Simulation summary

At the r2SCAN level, Ga2ScInO6 (space group R3) (-3% biaxial strain in the (0001) plane, other dimensions held) shows a theoretical energy gap of 4.1 eV.